At the PBEsol level, W2MoSi6 in C222 (+2% biaxial strain in the (001) plane) (remark: without LO-TO splitting) shows a top optical phonon of 422 cm⁻¹. According to r2SCAN+D4, thortveitite-type Mg2As2O7 in C2/m (+2% biaxial strain in the (001) plane) has a calculated band gap of 3.60 eV. At the PBE level, RhCo in R-3m shows a lattice constant a of 2.642 Å, a lattice constant c of 12.70 Å, a density of 10.50 g/cm³ and a mean distance to the nearest neighbour of 2.609 Å. At the LAK level, a freestanding sheet of Sn2SSe shows an ionization potential of 4.37 eV. According to r2SCAN, spinel AlV2O4 in Fd-3m has a calculated band gap of 0.00 eV. At the PBE+D3(BJ) level, Mg10GeBi in C2 (remark: doubtful: the k-mesh, or the interpolation on it, may be too coarse) shows a density of states within about 0.4 eV of the Fermi level of 0.431 states/eV per atom. According to r2SCAN+D3(BJ)-ATM, a freestanding sheet of TiSTe (on the lattice of HfSTe) (remark: doubtful) has an electron affinity of 4.87 eV. According to SevenNet-l3i5 (machine-learned potential), PbLa2ZrO6 in I-42m has an energy of formation of -2.55 eV per atom. According to RPBE, Mn3Ru3In2C2 in P4mm has a net moment of 0.71 μB per atom. At the PBE level, NaSnP in P63mc (+3% biaxial strain in the (10-10) plane, other dimensions held) shows an energy relative to the unstrained cell of 9.552 meV/atom and a mean in-plane stress, positive in tension of 1.796 GPa. According to PBEsol, Zn2NiH4 in Cmmm has an energy of formation of 0.09 eV per atom. According to PBEsol, L12 Fe3Ga (-0.75% biaxial strain in the (001) plane) has a net moment of 1.72 μB per atom. At the MACE-MPA-0 (machine-learned potential) level, LaFeSi in P4/nmm (+1% uniaxial strain along [110]) shows a volume of 19.6 Å³ per atom. At the PBE level, ErFe2Au2Al8 in Cmcm shows a volume of 16.1 Å³ per atom. According to SevenNet-0 (machine-learned potential), Al4SnO8 in C2/m (+0.75% biaxial strain in the (001) plane) has an energy relative to the unstrained cell of 1.228 meV/atom and a mean in-plane stress, positive in tension of 2.395 GPa. According to PBE, GaGe2SbTe5 in P3m1 (+0.75% biaxial strain in the (0001) plane) (remark: doubtful) has a density of states within about 0.2 eV of the Fermi level of 0.258 states/eV per atom.